Calculated properties

Crystal & System & Functional & Seebeck coefficient at 900 K (doping 1e+18 per cm³) [μV/K] & Seebeck coefficient at 900 K (doping 1e+19 per cm³) [μV/K] & Seebeck coefficient at 900 K (doping 1e+20 per cm³) [μV/K] \\
\hline
zincblende zinc monoselenide & CB electrons & r²SCAN+SOC & -378 & -192 & -66 \\